Simulation summary

(10-11) CGaTa2 surface [R3m, No. 160], Ta termination above C by DFT-r2SCAN => work function Φ 4.0 eV
(1 1 1) cubic Laves phase Fe2Sc surface, Sc termination above 3 Fe by DFT-r2SCAN => work function Φ 2.6 eV
(2 1 1) N12P6SeZn4 surface [I-43m, No. 217], a half-occupied layer of N termination above 2 P by DFT-r2SCAN => work function Φ 6.2 eV
(10-11) Ir6TaW surface [P-6m2, No. 187], 2 Ir termination above WIr by DFT-r2SCAN => work function Φ 4.8 eV
(0001) Al3IrLa3Si2 surface [P-62m, No. 189], La3Ir termination above Al3Si2 by DFT-r2SCAN => work function Φ 2.9 eV
(1 0 0) η-Fe3NNb3 surface, Nb termination above 2 Fe by DFT-r2SCAN => work function Φ 3.8 eV
(10-13) Al4Ge6La3 surface [P-3m1, No. 164], Al termination above Al and LaGe2 by DFT-r2SCAN => work function Φ 3.4 eV
Nb3VO8 [Cm], (100) surface, ending in half a plane of O over Nb by DFT-r2SCAN => work function Φ 3.9 eV